Calculated properties

At the r²SCAN level, tetragonal BaTa4O6 (P4/mmm) shows an average DOS within approximately ±0.4 eV of the Fermi level of 0.182 states/eV per atom, a polycrystalline shear modulus in the Voigt-Reuss-Hill approximation of 135.3 GPa, a Young's modulus (Voigt–Reuss–Hill average) of 336.9 GPa, a C11 of 495.1 GPa, a C12 of 107.5 GPa and a C13 of 115.6 GPa.

According to r2SCAN+SOC, orthorhombic NbTa5Mo6 (Immm) (external pressure of 9 GPa) has an average DOS within approximately ±0.4 eV of the Fermi level of 0.665 states/eV per atom.

According to r²SCAN, orthorhombic Co5Ga6 (Immm) (+2% uniaxial deformation along [100], cell otherwise fixed) (remark: doubtful: the average over energy may be far from the value at the Fermi level itself, and can even change the other way) has an average DOS within approximately ±0.4 eV of the Fermi level of 0.483 states/eV per atom.

According to r²SCAN, cubic TaMo15 (Pm-3m) ((001) biaxial strain, ε_∥ = +1.5%, ε_⊥ = 0) has an average DOS within approximately ±0.4 eV of the Fermi level of 0.578 states/eV per atom and an average in-plane stress (σ_xx + σ_yy)/2 (tensile > 0) of 9.187 GPa.